{"formula": "ScMn6GaGe5", "sg": "P-6m2", "case": "neutral Ge vacancy (site 1 of 4), 39-atom cell", "xc": "r²SCAN", "density of electronic states g(E) within roughly 0.4 eV on either side of the Fermi level [states/eV per atom]": 0.513, "spin polarisation near the Fermi level [%]": -35.59, "largest single-site spin moment (m_max) [μ_B]": 2.752}
{"formula": "ytterbium magnesium silicide YbMgSi", "sg": "Pnma", "case": "silver substitutional on magnesium (AgMg), 1 of 8 replaced", "xc": "HSE03", "density of electronic states g(E) within roughly 0.4 eV on either side of the Fermi level [states/eV per atom]": 0.444}
{"formula": "scandium zirconium oxide Sc3ZrO6", "sg": "P21/m", "case": "bromine substitutional on oxygen (BrO) (site 2 of 6), 1 of 24 replaced", "xc": "HSE06", "density of electronic states g(E) within roughly 0.4 eV on either side of the Fermi level [states/eV per atom]": 0.063}
{"formula": "tantalum iridium silicide TaIrSi", "sg": "Pnma", "xc": "BLYP", "density of electronic states g(E) within roughly 0.4 eV on either side of the Fermi level [states/eV per atom]": 0.320}